- magnesium germanium diphosphide (MgGeP2) (#122), (110) surface plane, 4.1 Å film: r²SCAN mean nearest-neighbour distance 2.273 angstrom, slab thickness d between the centres of the outermost atoms 2.954 angstrom, shortest interatomic distance 2.191 angstrom
- HfZrN2 (P-6m2), (11-20) surface, 9.4 Å film: PBEsol mean nearest-neighbour distance 2.170 angstrom, slab thickness d between the centres of the outermost atoms 7.854 angstrom, shortest interatomic distance 2.068 angstrom
- Janus SnSSe (P3m1), sheet, 3 layers: PBE+D3(BJ) mean nearest-neighbour distance 2.639 angstrom, out-of-plane distance between the outermost atoms 14.92 angstrom, mean interlayer d-spacing 5.924 angstrom
- HfTiN2 (#123), (110) surface plane, 10.9 Å film: PBEsol mean nearest-neighbour distance 2.132 angstrom, slab thickness d between the centres of the outermost atoms 8.850 angstrom, shortest interatomic distance 2.034 angstrom
- Mg4ZnS5 (#12), (100) surface plane, 15.9 Å film: PBE mean nearest-neighbour distance 2.460 angstrom, slab thickness d between the centres of the outermost atoms 15.34 angstrom, shortest interatomic distance 2.268 angstrom
- AlCu (#11), (010) surface plane, 8.1 Å film: PBEsol mean nearest-neighbour distance 2.449 angstrom, slab thickness d between the centres of the outermost atoms 7.072 angstrom, shortest interatomic distance 2.356 angstrom
- MgFeF4 (Cmmm), (100) surface, 6.7 Å film: PBEsol mean nearest-neighbour distance 1.962 angstrom, slab thickness d between the centres of the outermost atoms 6.259 angstrom, shortest interatomic distance 1.876 angstrom
- MgHg4Te5 (#119), (100) surface plane, 4.6 Å film: PBEsol mean nearest-neighbour distance 2.746 angstrom, slab thickness d between the centres of the outermost atoms 3.300 angstrom, shortest interatomic distance 2.734 angstrom